Calculated properties

## TiN (100), bare, reaction Mo(CO)6 → Mo(CO)5* + CO* at a full inhibitor layer of 1,3-dimethylimidazol-2-ylidene (bound by IMe → C5H7N2* + ½ H2; 3.4 per nm²), less one molecule per cell,, A = 1.78 nm² per cell
rev-vdW-DF2//r²SCAN+rVV10 results
remark: not checked against measurements; from a constrained structure, not a true saddle
apparent activation energy relative to the separated reactants: 0.15 eV
activation barrier from the adsorbed state: 0.89 eV
inhibitor-induced shift in transition-state energy (inhibited minus uninhibited surface, each at its best site): 0.72 eV

## amorphous SiO2 with 4.1 OH/nm², reaction O-H* + Ir(MeCp)(chd) → O-Ir(MeCp)(chd·H)* (Ir(MeCp)(chd) = (1,3-cyclohexadiene)(methylcyclopentadienyl)iridium) at a full inhibitor layer of (dimethylamino)trimethylsilane (bound by SiMe3(NMe2) + H* → SiC3H9* + C2H7N; 2.8 per nm²), A = 1.45 nm² per cell
ωB97M-V//r²SCAN+rVV10 results
remark: not checked against measurements; from a constrained structure, not a true saddle; one patch of a glass that a learned potential made; the slab has a lower form
apparent activation energy relative to the separated reactants: 5.03 eV
activation barrier from the adsorbed state: 5.80 eV
inhibitor-induced shift in transition-state energy (inhibited minus uninhibited surface, each at its best site): 5.00 eV

## amorphous HfO2 with 6.7 OH per nm², reaction O-H* + MoO2Cl2 → O-MoO2Cl* + HCl at a full inhibitor layer of 3-hexyne (bound by hexyne + H* → C6H11*; 2.5 per nm²), less one molecule per cell,, 1.19 nm² cell
rev-vdW-DF2//r²SCAN+rVV10 results
remark: not checked against measurements; from a constrained structure, not a true saddle; one patch of a glass that a learned potential made
apparent activation energy relative to the separated reactants: -0.79 eV
inhibitor-induced shift in transition-state energy (inhibited minus uninhibited surface, each at its best site): 0.01 eV

## W(110) (clean surface), reaction HfCp(NMe2)3 → C11H22HfN3* + H* (by C-H scission; HfCp(NMe2)3 = (cyclopentadienyl)tris(dimethylamido)hafnium) at a full inhibitor layer of (dimethylamino)dimethyl(octyl)silane (bound by SiMe2(nOct)(NMe2) → SiC11H26N* + CH3*; 1.3 per nm²), A = 1.48 nm² per cell
rev-vdW-DF2//r²SCAN+rVV10 results
remark: not checked against measurements; an unconfirmed saddle
apparent activation energy relative to the separated reactants: 0.44 eV
activation barrier from the adsorbed state: 1.27 eV
inhibitor-induced shift in transition-state energy (inhibited minus uninhibited surface, each at its best site): 3.11 eV

## Si(100)-(2×1) with one Si–OH and one Si–H per dimer and all Si–OH sites along the same edge of the row, reaction Si-H* + Ru(tmm)(CO)3 → Si-Ru(CO)3(tmm·H)* (Ru(tmm)(CO)3 = tricarbonyl(trimethylenemethane)ruthenium) at a full inhibitor layer of (dimethylamino)trimethylsilane (bound by SiMe3(NMe2) + H* → SiC3H9* + C2H7N; 3.4 per nm²), A = 1.18 nm² per cell
HSE06-D3(BJ)//r²SCAN+rVV10 results
remark: not checked against measurements; a surface atom is drawn up, over an unknown barrier; an electron may have moved between the precursor and the surface; from a constrained structure, not a true saddle; its electronic state is in doubt; other bonds change too
apparent activation energy relative to the separated reactants: 6.23 eV
activation barrier from the adsorbed state: 6.65 eV
inhibitor-induced shift in transition-state energy (inhibited minus uninhibited surface, each at its best site): 5.16 eV

## Ru(0001) (clean surface), reaction [C9H22NO3Si]* + Ru(tmm)(CO)3 → [C9H22NO3Si]Ru(tmm)(CO)2* + CO (Ru(tmm)(CO)3 = tricarbonyl(trimethylenemethane)ruthenium) at a full inhibitor layer of (3-aminopropyl)triethoxysilane (bound by APTES → SiC9H22NO3* + ½ H2; 1.3 per nm²), A = 1.57 nm² per cell
optB88-vdW//r²SCAN+rVV10 results
remark: not checked against measurements; from a constrained structure, not a true saddle
apparent activation energy relative to the separated reactants: 1.62 eV
activation barrier from the adsorbed state: 2.36 eV

## Cu(111) (clean surface), reaction [C2H3O2]* + Ru(PhEt)(Et-chd) → [C2H3O2]Ru(PhEt)* + Et-chd (Ru(PhEt)(Et-chd) = (1-ethyl-1,4-cyclohexadiene)(ethylbenzene)ruthenium) at a full inhibitor layer of acetic acid (bound by AcOH → C2H3O2* + ½ H2; 6.7 per nm²), A = 1.48 nm² per cell
optB88-vdW//r²SCAN+rVV10 results
remark: not checked against measurements; from a constrained structure, not a true saddle; the true top may be higher
apparent activation energy relative to the separated reactants: 1.17 eV
activation barrier from the adsorbed state: 1.94 eV

## Rh(111) (clean surface), reaction Ru(EtCp)2 → Ru(EtCp)* + EtCp* (Ru(EtCp)2 = bis(ethylcyclopentadienyl)ruthenium) at a full inhibitor layer of butanethiol (bound by BuSH → C4H9S* + ½ H2; 7.0 per nm²), A = 0.99 nm² per cell
r²SCAN+rVV10 results
remark: not checked against measurements; a surface atom is drawn up, over an unknown barrier; r2SCAN+rVV10's magnetism here may be an artefact; the top may be a constrained point on the way into the layer
apparent activation energy relative to the separated reactants: 4.58 eV
inhibitor-induced shift in transition-state energy (inhibited minus uninhibited surface, each at its best site): 7.08 eV

## β-Si3N4(0001) with 6.0 OH and 6.0 NH per nm², carrying the product of O-H* + Mo(NtBu)2(NMe2)2 → O-Mo(NtBu)2(NMe2)* + HNMe2, reaction Mo(NtBu)2(NMe2)* + H2 → MoH(NtBu)2* + HNMe2, A = 1.50 nm² per cell
rev-vdW-DF2//r²SCAN+rVV10 results
remark: not checked against measurements; the precursor's own reaction is doubtful; the reference surface relaxed to a lower form; the slab has a lower form
apparent activation energy relative to the separated reactants: 1.40 eV
ΔE_rxn (separated reactants → adsorbed products): 0.01 eV
ΔEr for non-interacting reactants going to non-interacting products: 0.93 eV
energy cost of desorbing the volatile by-product: 0.92 eV

## distorted cubic TaN(100), bare, reaction Ru(dmbd)(CO)3 → C9H9O3Ru* + H* (by C-H scission, on the surface's metal atoms; Ru(dmbd)(CO)3 = tricarbonyl(2,3-dimethylbutadiene)ruthenium), A = 1.54 nm² per cell
rev-vdW-DF2//r²SCAN+rVV10 results
remark: r2SCAN+rVV10 missed its lab check on barriers; a structure isn't fully relaxed; its electronic state is in doubt; other bonds change too; the ideal slab's distortion is peculiar to this cell
apparent activation energy relative to the separated reactants: -1.71 eV

## amorphous Al2O3 with 7.2 OH/nm², reaction MoCl5 → MoCl4* + Cl* at a full inhibitor layer of phenylphosphonic acid (bound by PhPO3H2 + OH* → PC6H6O3* + H2O; 3.6 per nm²), less one molecule per cell,, A = 1.11 nm² per cell
r²SCAN+rVV10 results
remark: not checked against measurements; an unconfirmed saddle; one patch of a glass that a learned potential made; the reference layer relaxed to a lower form; the slab has a lower form
apparent activation energy relative to the separated reactants: 0.76 eV
activation barrier from the adsorbed state: 1.89 eV
inhibitor-induced shift in transition-state energy (inhibited minus uninhibited surface, each at its best site): 2.52 eV

## Mo(110) (clean surface), reaction Al(iBu)3 → Al(iBu)2* + iBu* (Al(iBu)3 = triisobutylaluminium) at a full inhibitor layer of butanethiol (bound by BuSH → C4H9S* + ½ H2; 5.9 per nm²), less one molecule per cell,, A = 1.54 nm² per cell
rev-vdW-DF2//r²SCAN+rVV10 results
remark: not checked against measurements; a surface atom is drawn up, over an unknown barrier; from a constrained structure, not a true saddle
apparent activation energy relative to the separated reactants: 5.47 eV
activation barrier from the adsorbed state: 6.11 eV
inhibitor-induced shift in transition-state energy (inhibited minus uninhibited surface, each at its best site): 8.00 eV

## (0001) facet of wurtzite-type ZnO bearing 5.6 bridging hydroxyl (OH) groups per square nanometer, reaction [C6H6N]* + HfCl4 → Cl* + [C6H6N]HfCl3 at a full inhibitor layer of aniline (bound by aniline + OH* → C6H6N* + H2O; 4.9 per nm²), less one molecule per cell,, A = 1.44 nm² per cell
HSE06-D3(BJ)//r²SCAN+rVV10 results
remark: not checked against measurements; from a constrained structure, not a true saddle; the constraint may raise the top; the polar slab has an unscreened field
apparent activation energy relative to the separated reactants: 0.42 eV
activation barrier from the adsorbed state: 1.13 eV